Y2PdGa2(010) in C2/m, 8.6 Å film
functional: r2SCAN meta-GGA
mean nearest-neighbor separation: 2.682 Å
distance between the top and bottom atomic planes of the slab: 6.845 Å
shortest nearest-neighbor distance: 2.448 Å

NaCdAs(110) in F-43m, 4.6 Å film
functional: r2SCAN meta-GGA
mean nearest-neighbor separation: 2.743 Å
distance between the top and bottom atomic planes of the slab: 3.282 Å
shortest nearest-neighbor distance: 2.630 Å

LaAgCuGe2(100) in I-4m2, 6.4 Å film
functional: r2SCAN meta-GGA
mean nearest-neighbor separation: 2.643 Å
distance between the top and bottom atomic planes of the slab: 4.799 Å
shortest nearest-neighbor distance: 2.479 Å

TiSiO4, thin film exposing the (010) face, about 9 Å thick (on the ordered crystal's own axes), with S for the outermost O
functional: DFT (PBEsol)
mean nearest-neighbor separation: 1.826 Å
vertical height h between the lowest and highest atoms: 9.768 Å
substituent–host nearest-neighbor distance in the film: 2.134 Å